Computed values

Interstitial S (S_i) diffusion in rock-salt MgO (path: the lowest for long-range travel, charge 0) was studied in PBEsol (remark: not checked against measurements), where its Em equals 0.75 eV.